First-principles data

formula & symmetry & method & remark & enthalpy of formation [eV per atom] \\
\hline
Bi$_3$SbSeTe$_5$ & Cm, No. 8 & DFT (r2SCAN) & - & -0.25 \\
lead carbide PbC$_3$ & P$\bar{4}$m2, No. 115 & rev-vdW-DF2 & - & 1.64 \\
yttrium scandate (YScO$_3$) & P3m1, No. 156 & DFT (PBEsol) & - & -3.58 \\
ordered Ge$_{2.5}$Si$_{0.5}$N$_4$ & Pm, No. 6 & DFT (PBEsol) & doubtful: it includes the strain energy of another functional's geometry & -0.37 \\
HgPb$_2$S$_2$Te & P3m1, No. 156 & PET-OMAD-S (machine-learned potential) & - & -0.27 \\
B2 FeCo & Pm$\bar{3}$m, No. 221 & DFT (PBEsol) & - & -0.03 \\
ordered W$_{0.5}$Mo$_{0.5}$STe & P3m1, No. 156 & PET-OMat-S (machine-learned potential) & doubtful: it includes the strain energy of another functional's geometry & -0.45 \\
ordered Sn$_{0.25}$Si$_{0.75}$C & P$\bar{4}$3m, No. 215 & DFT (PBEsol) & - & 0.12 \\
ordered Ta$_{1.5}$Nb$_{1.5}$Pb & Pmm2, No. 25 & TPSS & doubtful: it includes the strain energy of another functional's geometry & 0.19 \\
ordered TaSi$_{0.5}$Ge$_{1.5}$ & Amm2, No. 38 & DFT (PBE) & - & -0.23 \\
ordered YSc$_{0.5}$In$_{0.5}$N$_2$ & C2/m, No. 12 & RPBE & doubtful: it includes the strain energy of another functional's geometry & -1.04 \\
Na$_2$ClF & P4/mmm, No. 123 & PET-MAD-S 1.6 (machine-learned potential) & - & -2.40 \\